* La4PtO8 in Cmmm, at 6 GPa: HSE06 longest distance from O to its first shell of neighbours 2.188 Å, change in volume -4.244 %
* NiAgSn₆ in P3, No. 143: HSE06 density of states within about 0.4 eV of the Fermi level 0.378 states/eV per atom
* Ti₂CoCuAl₄ in R-3m, No. 166, biaxially strained by -0.5% in the (11-20) plane: r²SCAN lattice constant c 20.62 Å, density 4.837 g/cm³, mean distance to the nearest neighbour 2.504 Å, shortest distance from Cu to its first shell of neighbours 2.690 Å, longest distance from Cu to its first shell of neighbours 2.913 Å, strain normal to the (11-20) plane 0.709 %
* C₆H₅I₂N in P2₁2₁2₁, No. 19, (010) biaxial strain, ε∥ = +2%, ε⊥ = 0: PBEsol+D3 electron effective mass 1.83 m_e
* NbCu₂ in P6/mmm, No. 191: MACE-MPA-0 (machine-learned potential) formation energy 0.0 eV/atom
* TaSiCSn in Pmm2, No. 25: r²SCAN density 8.140 g/cm³, mean distance to the nearest neighbour 2.261 Å, lattice constant a 3.054 Å, lattice constant b 3.153 Å, lattice constant c 14.40 Å, mean distance from the Ta site to its 8 nearest neighbours 2.921 Å
* V₂Ni₃ in Cmcm, No. 63: GGA-PBEsol (remark: without LO-TO splitting) highest zone-center phonon 295 cm-1
* C6H2Br4 in P21/c: MS-B86bl calculated band gap 3.6 eV